Calculated properties

| Compound | Symmetry | Theory | Remark | E_form [eV atom⁻¹] |
|---|---|---|---|---|
| ZrSr2GeO6 | Fm-3m, no. 225 | LDA | doubtful: it includes the strain energy of another functional's geometry | -3.26 |